{"compound": "SrCd6Ag4", "space_group": "#187", "method": "r2SCAN", "density of states within about 0.4 eV of the Fermi level [states/eV per atom]": 0.393}
{"compound": "A15 tungsten", "system": "substitutional platinum impurity (12-fold site), 1 out of 32", "method": "r²SCAN+SOC", "density of states within about 0.4 eV of the Fermi level [states/eV per atom]": 0.433}
{"compound": "Nb4AlGeC2", "space_group": "#187", "method": "HSEsol", "density of states within about 0.4 eV of the Fermi level [states/eV per atom]": 0.317}
{"compound": "BaCa2ScTi2O9", "space_group": "#164", "method": "PBEsol", "density of states within about 0.4 eV of the Fermi level [states/eV per atom]": 0.424, "highest zone-centre vibration of the computed cell [cm⁻¹]": 778.1}
{"compound": "IrCo2Ga", "space_group": "#216", "system": "substitutional manganese impurity at the cobalt site (next to 4 Co and 4 Ir), dopant: Mn, 6.25%", "method": "PBEsol", "density of states within about 0.4 eV of the Fermi level [states/eV per atom]": 1.019, "spin polarisation near the Fermi level [%]": -56.10, "net spin moment of the cell [μB]": 27.62, "largest spin moment on one atom [μB]": 3.111}
{"compound": "Ge5Si5C2", "space_group": "P1", "method": "HSE06", "density of states within about 0.4 eV of the Fermi level [states/eV per atom]": 0.061}
{"compound": "CaPd12", "space_group": "P6/mmm", "method": "WC", "density of states within about 0.4 eV of the Fermi level [states/eV per atom]": 1.425}
{"compound": "Ta2NbMoSe8", "space_group": "#187", "system": "neutral selenium vacancy (site 2 of 4), 36 atoms/cell", "method": "r²SCAN+rVV10", "density of states within about 0.4 eV of the Fermi level [states/eV per atom]": 0.438}
{"compound": "Ti2W5C3N4", "space_group": "#156", "system": "substitutional phosphorus impurity at the nitrogen site (site 2 of 4), dopant: P, 25%", "method": "r²SCAN+SOC", "density of states within about 0.4 eV of the Fermi level [states/eV per atom]": 0.363}
{"compound": "ordered Co2VSi0.5Ge1.5", "space_group": "#38", "method": "r2SCAN", "density of states within about 0.4 eV of the Fermi level [states/eV per atom]": 0.845, "spin polarisation near the Fermi level [%]": 1.65, "largest spin moment on one atom [μB]": 2.260, "energy of mixing from Co2VSi2 and Co2VGe2 in the I4/mmm structure [meV/atom]": -1.340}
{"compound": "GdCuAl4Ge2", "space_group": "#12", "method": "PBEsol", "density of states within about 0.4 eV of the Fermi level [states/eV per atom]": 0.529, "spin polarisation near the Fermi level [%]": -61.77, "largest spin moment on one atom [μB]": 6.952}
{"compound": "Rb2NaNbOF5", "space_group": "#107", "method": "r²SCAN+D3(BJ)", "remark": "doubtful: the average over energy may be far from the value at the Fermi level itself, and can even change the other way", "density of states within about 0.4 eV of the Fermi level [states/eV per atom]": 0.280}
{"compound": "Zr3Pd2Zn7", "space_group": "#12", "method": "r²SCAN+SOC", "density of states within about 0.4 eV of the Fermi level [states/eV per atom]": 0.794}
{"compound": "LiUFe4P4", "space_group": "#65", "method": "LDA", "density of states within about 0.4 eV of the Fermi level [states/eV per atom]": 0.918}
{"compound": "ordered SrGa0.5Al3.5", "space_group": "#115", "method": "vdW-DF-cx", "density of states within about 0.4 eV of the Fermi level [states/eV per atom]": 0.267}
{"compound": "La2Zn7Ga", "space_group": "#115", "system": "neutral zinc vacancy (site 4 of 5), 30 atoms/cell", "method": "rev-vdW-DF2", "density of states within about 0.4 eV of the Fermi level [states/eV per atom]": 0.623}
{"compound": "PdNi4Cu3", "space_group": "#13", "system": "substitutional platinum impurity at the palladium site, 1 out of 4", "method": "PBEsol", "density of states within about 0.4 eV of the Fermi level [states/eV per atom]": 1.234, "net spin moment of the cell [μB]": 7.649, "largest spin moment on one atom [μB]": 0.485}
{"compound": "Zr5NbPt2", "space_group": "#115", "method": "HSE06", "density of states within about 0.4 eV of the Fermi level [states/eV per atom]": 0.635}
{"compound": "HfTaSnS6", "space_group": "#156", "system": "neutral tantalum vacancy, 36 atoms/cell", "method": "optB88-vdW", "density of states within about 0.4 eV of the Fermi level [states/eV per atom]": 0.211}
{"compound": "ScPd5In2", "space_group": "#139", "system": "neutral nitrogen in an interstitial position, 32 atoms/cell", "method": "HSEsol", "density of states within about 0.4 eV of the Fermi level [states/eV per atom]": 0.263}
{"compound": "ScPt5Pd2", "space_group": "#12", "method": "r2SCAN", "density of states within about 0.4 eV of the Fermi level [states/eV per atom]": 0.863}
{"compound": "Mn3FeS6", "space_group": "R-3", "method": "PBEsol", "density of states within about 0.4 eV of the Fermi level [states/eV per atom]": 0.552, "spin polarisation near the Fermi level [%]": -17.29, "largest spin moment on one atom [μB]": 2.336}
{"compound": "ScZrRuCo", "space_group": "#216", "method": "HSE06", "density of states within about 0.4 eV of the Fermi level [states/eV per atom]": 0.318}
{"compound": "La3InGe", "space_group": "#69", "system": "substitutional silicon impurity at the indium site, 1 out of 6", "method": "PBEsol", "density of states within about 0.4 eV of the Fermi level [states/eV per atom]": 0.873}